Simulation summary

cubic PbCu6O8 (lead copper oxide) (space group Fm-3m), temperature: 300, grain: 50 by Boltzmann equation in PET-MAD, on a structure that the potential relaxed and DFT didn't -> mean lattice thermal conductivity at 300 K by the Boltzmann equation in a learned potential 11.21 W/(m K), lattice thermal conductivity in its best direction at 300 K by the Boltzmann equation in a learned potential 11.21 W/(m K), lattice thermal conductivity in its worst direction at 300 K by the Boltzmann equation in a learned potential 11.21 W/(m K), ratio of the best direction's lattice thermal conductivity to the worst's at 300 K by the Boltzmann equation in a learned potential 1.00, mean lattice thermal conductivity with one isotope of each element at 300 K by the Boltzmann equation in a learned potential 11.37 W/(m K), mean width of the phonons, as a share of their frequency, at 300 K by the Boltzmann equation in a learned potential 1.41 %